Simulation summary

HSE06 with spin-orbit coupling gives orthorhombic AgGaHg2S4 (Pmn21, no. 31) an excess of the least direct gap over the band gap by HSE06 with spin-orbit coupling of 0.00 eV and a narrowing of HSE06's band gap by spin-orbit coupling of 0.01 eV. HSE06 with spin-orbit coupling predicts that tetragonal germanium(IV) sulfide (P42/nmc, no. 137) has an excess of the least direct gap over the band gap by HSE06 with spin-orbit coupling of 0.15 eV and a narrowing of HSE06's band gap by spin-orbit coupling of 0.00 eV. HSE06 with spin-orbit coupling gives cubic ordered GaSb0.75As0.25 (P-43m, no. 215) an excess of the least direct gap over the band gap by HSE06 with spin-orbit coupling of 0.24 eV and a narrowing of HSE06's band gap by spin-orbit coupling of 0.22 eV. HSE06 with spin-orbit coupling gives hexagonal GaGeSe (P63mc, no. 186) an excess of the least direct gap over the band gap by HSE06 with spin-orbit coupling of 0.00 eV and a narrowing of HSE06's band gap by spin-orbit coupling of 0.11 eV. HSE06 with spin-orbit coupling gives rhombohedral F3PbTl (R3m, no. 160) an excess of the least direct gap over the band gap by HSE06 with spin-orbit coupling of 0.25 eV and a narrowing of HSE06's band gap by spin-orbit coupling of 0.22 eV. HSE06 with spin-orbit coupling gives tetragonal AgAs4GaSi2 (I-4, no. 82) an excess of the least direct gap over the band gap by HSE06 with spin-orbit coupling of 0.00 eV and a narrowing of HSE06's band gap by spin-orbit coupling of 0.07 eV. HSE06 with spin-orbit coupling gives triclinic Y2Be2(BO3)3(OH)·H2O (P1, no. 1) an excess of the least direct gap over the band gap by HSE06 with spin-orbit coupling of 0.28 eV and a narrowing of HSE06's band gap by spin-orbit coupling of 0.00 eV.